Q: What does PBEsol ΔSCF on r2SCAN+rVV10 geometries give for a C atom (in C2H5S; bonded to 2 H, C and S) of reacted EtSH (split into C2H5S (on Hf) and H (on O)) on bare (001) surface of monoclinic HfO2 (coverage 0.95 per nm²) (remark: not checked against measurements; the surface is metastable, as it has a lower form; other products may be lower)?
A: The core-level C 1s binding-energy shift (relative to C bonded to 2 H, C and S in gaseous EtSH) is -1.18 eV.

Q: What does PBE0-D3(BJ) give for the gas-phase reaction Al(dmap)(CH3)2 → Al(CH3N(CH2)CH2CH(CH3)O)(CH3) + CH4 (dmap: 1-dimethylamino-2-propoxide) (remark: the same calculation in ωB97M-V missed its lab check on main-group barriers)?
A: The Eyring activation enthalpy at 298 K (single step) is 227.8 kJ/mol and the activation entropy ΔS‡ at 298 K, 1 bar, one step is -5 J/(mol K).